Task: estimate the RPBE//r2SCAN+rVV10 result for the reaction NH3(g) → NH2* + H* (dissociative adsorption; NH2 goes to the Si adatom and H to the Si rest atom) at an adatom and the nearest rest atom (bare Si and bare Si) on clean Si(111)-2×2 with adatoms (1.54 nm² cell) (remark: not checked against measurements).
Answer: reaction energy (from the separated reactants to the product) -1.60 eV

Q: What does ωB97M-V//ωB97X-D3(BJ) give for the gas-phase dissociation Hf(NH2)(NMe2)2⁺ → Hf(NMe2)2⁺ + NH2 (remark: not checked against measurements)?
A: The dissociation energy at 0 K is 4.67 eV.

Task: estimate the rev-vdW-DF2//r2SCAN+rVV10 result for F2 adsorbed on β-Si3N4(0001) with 6.0 F and 6.0 NH per nm² (coverage 0.67 per nm², reacted: split into F (on N) and F (on Si), 1 F-F bond opened) (remark: not checked against measurements; other products may be lower).
Answer: reactive adsorption energy from the gas (negative if exothermic) -2.17 eV

Q: What does scalar-relativistic CCSD(T) give for a pair of neutral Cr and Xe atoms in vacuum (lowest electronic state found, relative to the separate atoms) (remark: not checked against measurements)?
A: The interaction energy (1 Å apart) is 179.7 eV, the interaction energy (1.1 Å apart) is 118.3 eV, the interaction energy (1.2 Å apart) is 80.13 eV, the interaction energy (1.3 Å apart) is 54.82 eV, the interaction energy (1.4 Å apart) is 37.33 eV and the interaction energy (1.5 Å apart) is 25.66 eV.

Task: estimate the DD-r2SCAN result for Cr_{Al} in corundum (Al2O3) (net spin 3 μB at charge 0 and 4 μB at charge -1).
Answer: transition level above valence band (0/-1) 6.85 eV and transition level below conduction band (0/-1) 3.30 eV

Q: What does ωB97X-D3(BJ) give for the gas-phase reaction HfI4 + Si(OCH3)(OSiH3)3 → Hf(CH3O)I3 + SiI(OSiH3)3 (second reactant: a molecular model of a methoxy group; surface modeled: silica)?
A: The Hf-I distance (reacting bond in the first reactant) is 2.64 Å, the Hf-I Mayer bond order (reacting bond in the first reactant) is 1.26, the Hirshfeld charge on the Hf in the first reactant is 0.39 e, the Si-O distance (reacting bond in the second reactant) is 1.62 Å, the Si-O Mayer bond order (reacting bond in the second reactant) is 1.24 and the Hirshfeld charge on the Si at the reaction site in the second reactant is 0.6 e.

Q: What does r²SCAN give for wurtzite ZnO with S on 2.08% of the anion sites (stress-free, Zn48O47S cell) (remark: not checked against measurements)?
A: The longitudinal sound speed along c at open circuit is 6.46 km/s.

Task: estimate the B2GP-PLYP-D3(BJ)//ωB97X-D3(BJ) result for the dissociative attachment process e + FeH2(CO)2 → H⁻ + FeH(CO)2 in the gas phase (remark: not checked against measurements; a ground state's spin is unsure; spin-contaminated).
Answer: thermochemical threshold energy at 0 K 2.22 eV

Q: What does r²SCAN give for an H atom (nearest O at 0.996 and 2.70 Å; its O has Ga at 1.91 Å (which has 5 O), Ga at 2.02 Å (6 O), Ga at 2.33 Å (5 O)) at interstitial H (charge 0; as a hydroxyl; nearest metals Ga at 2.1 Å, Ga at 2.5 Å, Ga at 2.6 Å, Ga at 3.0 Å and Ga at 3.0 Å) in non-crystalline Ga2O3 (remark: not checked against measurements; a learned potential made the glass; it may ionize in a larger cell; this form is never the stable one in HSE06)?
A: The isotropic ¹H hyperfine coupling is -1 MHz, the principal ¹H hyperfine value (smallest in size) is -21.5 MHz, the principal ¹H hyperfine value (middle in size) is -25.0 MHz and the principal ¹H hyperfine value (largest in size) is 43.4 MHz.

Task: estimate the HSE06 result for interstitial hydrogen near the interfaces of SiO2 on the polar basal faces of 4H-SiC (1.5 Å into the amorphous SiO2 from interface 2, the C face, (000-1), of 4H-SiC against SiO2, bonded to 2 O at charge +1, bonded to 1 O at charge -1) (remark: one site in one model; a metastable level; includes a wider rearrangement of the stack; the H stays a proton, with its electrons on the stack's own atoms; not converged with the cell's size; its depth differs with its charge; this method missed its lab check; includes rebonding).
Answer: vertical level above valence band of 4H-SiC (charge 0 to -1) 3.17 eV, relaxation energy after the vertical transition (charge 0 to -1) 1.84 eV and mass-weighted displacement ΔQ between the charge states (0/-1) 15.4 amu^½ Å

Task: estimate the HSE06 result for a stack of amorphous Al2O3 between Ru(0001) electrodes (remark: one small model of the interface; run without spin).
Answer: number of Bader electrons gained by the electrode per interface area 0.07 per nm²

Task: estimate the HSE06 on r2SCAN+rVV10 geometries result for Zn/Ti co-substituted wurtzite AlN with cation-site fractions of 16.7% Zn and 16.7% Ti ((0001) film at -3% biaxial strain, one quasi-random Al32Zn8Ti8N48 cell) (remark: this method missed its lab check).
Answer: calculated band gap (counting any defect levels) 2.27 eV

Task: estimate the HSE06 on r2SCAN geometries result for an O atom (neighbours Ga at 1.88 Å (which has 5 O), Ga at 1.92 Å (5 O), In at 2.29 Å (6 O); 2.6 Å from the defect) at interstitial H (charge -1; as H on metal; nearest metals Ga at 1.6 Å, Zn at 2.5 Å, Zn at 2.8 Å, Ga at 3.1 Å and Ga at 3.2 Å) in amorphous InGaZnO4 generated with a cooling rate of 270 K/ps (remark: such values missed their lab check; a learned potential made the glass; usually not the lowest form at this charge).
Answer: quadrupole coupling C_Q of ¹⁷O -4.41 MHz and field-gradient asymmetry η 0.82

Q: What does r2SCAN + Boltzmann transport give for 211 MAX phase Nb2AlC (remark: this method missed its lab check)?
A: The phonon-limited resistivity at 673 K (along a) is 31.1 μΩ cm, the phonon-limited resistivity at 673 K (along c) is 153 μΩ cm and the phonon-limited resistivity at 673 K (averaged over directions) is 42.3 μΩ cm.

Task: estimate the r2SCAN+rVV10 result for SiMeCl3 adsorbed on bare CoSi2(111), ending in a Si-Co-Si trilayer (coverage 0.91 per nm², reacted: split into SiCH3Cl2 (on Co and Si) and Cl (on Co and Si), 1 Si-Cl bond opened) (remark: not checked against measurements; other products may be lower).
Answer: reactive adsorption energy from the gas (negative if exothermic) -1.40 eV

Q: What does ωB97X-D3(BJ) give for gaseous Mo(OH)3⁺ (triplet, cation of: trihydroxomolybdenum) (remark: a ground state's spin is unsure)?
A: The zero-point energy is 1.059 eV, the lowest harmonic wavenumber is 68 cm-1 and the highest harmonic wavenumber is 3860 cm-1.

Task: estimate the RPBE//rev-vdW-DF2 result for the decomposition of surface-bound BH3 to surface-bound BH2 and H on Mo(110) with 1.7 coadsorbed (CH3)3CN per nm² (1.75 nm² cell) (remark: any barrier to entering the layer is left out).
Answer: energy of the transition state relative to the gas-phase reactant -2.13 eV

Task: estimate the LAK on r2SCAN geometries result for an H atom (neighbours Ga at 1.59 Å (which has 3 O); nearest O at 2.75 and 2.82 Å) at an O vacancy holding two H (charge +2; as one H on metal and a hydroxyl; the missing O was bonded to 1 Ga and 3 Zn; nearest metals Ga at 1.7 Å, Zn at 2.1 Å, Zn at 2.2 Å, Zn at 2.7 Å and Ga at 3.0 Å) in a-InGaZnO (In:Ga:Zn = 1:3:2) (remark: such values missed their lab check, which had only other elements; a learned potential made the glass; includes a lasting rearrangement of the glass).
Answer: quadrupole coupling C_Q of ²H 0.070 MHz and field-gradient asymmetry η 0.09

Q: What does HSE06 give for an O vacancy in a stack of monoclinic HfO2(010) sandwiched between Mo(110) electrodes, with an excess of 5.6 O per nm² (9.9 Å from the electrode's outer plane at interface 2, in the monoclinic HfO2, at a site bonded to 3 Hf, 9.4×10¹³ per cm²) (remark: one site in one model; not checked against measurements)?
A: The formation energy at the electrode's Fermi level (against O2 molecules) is 6.58 eV, the scavenging energy to move this site's O into the electrode (negative if favourable) (between the electrode's inner atoms) is 6.08 eV and the energy to move this site's O to the nearer interface (negative if favourable) is 2.82 eV.

Q: What does r2SCAN+rVV10 give for a fully strained (unrelaxed in-plane) epitaxial Mg layer on Zr(0001) (3 monolayers) (remark: the slab's magnetism may be an artefact)?
A: The work function is 3.99 eV, the shortest distance from the first layer to substrate Zr is 3.23 Å and the magnitude of the top layer's Hirshfeld spin moment per atom is 0.00 μB.

Q: What does r2SCAN+rVV10 give for the layered Ruddlesden-Popper perovskite Ba3Ti2O7 ((001) film at 0% biaxial strain, space group Fmm2, the ideal Ruddlesden-Popper cell's axes a ≤ b) (remark: not checked against measurements; functionals disagree on how polar it is)?
A: The mean polar displacement of Ti along a is 0.089 Å, the mean polar displacement of Ti along b is 0.089 Å and the mean polar displacement of Ti along c is 0.000 Å.

Q: What does ωB97X-D3(BJ) give for gaseous TiCp(OH)3⁻ (doublet, anion of: (cyclopentadienyl)trihydroxotitanium)?
A: The shortest Ti-C distance (center to ligand) is 2.409 Å, the longest Ti-C distance (center to ligand) is 2.506 Å, the shortest Ti-O distance (center to ligand) is 1.913 Å, the longest Ti-O distance (center to ligand) is 1.967 Å, the smallest Cp-Ti-O angle is 110 degrees and the largest Cp-Ti-O angle is 122 degrees.

Q: What does LAK ΔSCF on r2SCAN geometries give for an O atom (of a hydroxyl; neighbours Ga at 1.91 Å (which has 4 O), Ga at 1.98 Å (5 O), In at 2.50 Å (6 O); H at 0.983 Å; 0.98 Å from the defect) at interstitial H (charge +1; as a hydroxyl; nearest metals Ga at 2.4 Å, Ga at 2.5 Å, Ga at 2.8 Å, Ga at 2.8 Å and In at 3.2 Å) in amorphous In-Ga-Zn oxide (In:Ga:Zn = 2:3:1) (remark: a learned potential made the glass; without the cell's charged background, about 0.2 eV higher per unit of positive charge)?
A: The core-level O 1s binding-energy shift (relative to its element's mean in the defect-free film) is 2.16 eV.

Task: estimate the ωB97M-V//PBE0-D3(BJ) result for the gas-phase reaction InMe2(dmp) + H2O → InMe2(OH) + NMe2Pr (dmp: 3-dimethylaminopropyl) (remark: not checked against measurements).
Answer: reaction enthalpy at 298 K 0.9 kJ/mol, Gibbs energy of reaction at 298 K and 1 bar -16 kJ/mol, Gibbs energy of reaction at 500 K and 1 bar -27 kJ/mol and Gibbs energy of reaction at 700 K and 1 bar -37 kJ/mol